Computed values

Crystal	Symmetry	Functional	Density of states within about 0.2 eV of the Fermi level [states/eV per atom]	Mean Fermi velocity [10⁵ m/s]
InNiSb	F-43m	SG4	0.374	7.402